With r2SCAN+SOC, we obtain for W2La8Te4SeS (C2/m) (remark: doubtful: it includes the strain energy of another functional's geometry) a formation energy of -1.13 eV atom⁻¹.
Calculations on the Pt-Cu-Ga-Zn compound PtCuGaZn (F-43m) with mBEEF yield a formation energy of -0.42 eV atom⁻¹.
Calculations on Li3TaNb2Co3Al3 (P1) with DFT-LDA (remark: doubtful: it includes the strain energy of another functional's geometry) yield a formation energy of -0.22 eV atom⁻¹.
Calculations on Sn4MgS2Te3 (I4/mmm) with DFT (PBEsol) yield a formation energy of -0.41 eV atom⁻¹.
Calculations on PdAuSi4 (P4/mmm) with PET-OMat-S (machine-learned potential) yield a formation energy of 0.01 eV atom⁻¹.
Calculations on Ca2IrNi3P4 (P-4m2) with DFT (PBEsol) yield a formation energy of -0.89 eV atom⁻¹.
Calculations on LuAlC (Cmcm) with r2SCAN meta-GGA yield a formation energy of -0.61 eV atom⁻¹.
Calculations on Ni3IrGe2Si2 (Amm2) with MS2 (remark: doubtful: it includes the strain energy of another functional's geometry) yield a formation energy of -0.28 eV atom⁻¹.